First-principles data

Compound & Space group & System & Functional & Result \\
\hline
MgAl2 & P-3m1 & - & PET-OMat-S (machine-learned potential) & atomic volume 18 Å³/atom \\
Ge3N4 (germanium nitride) & #220 & (110) biaxial strain, ε = -0.75% & DFT-PBE & me* 0.20 m0 \\